First-principles data

Crystal	Symmetry	Functional	Maximum on-site magnetic moment [μ_B]	Magnetisation μ0M [T]	Energy change from FM to the most stable non-FM ordering [meV per magnetic atom]
Fe5Ti3O14 (iron titanium oxide)	Cm	r²SCAN+U	3.89	0.00	-154